DFT results

hydroxylated (-111) face of monoclinic-phase HfO2 bearing 2.3 terminal and 2.3 bridging OH groups per square nanometer, B atom (bonded to 3 H, and to O of the surface) of intact adsorbed BH3, adsorbate coverage of 0.76 per nm² / r²SCAN ΔSCF on r²SCAN+rVV10 geometries (remark: its lab check passed, but had no case like this) / binding energy Eb of the boron 1s level with respect to the vacuum level of the surface without adsorbates (calibrated to one measured line) 194.63 eV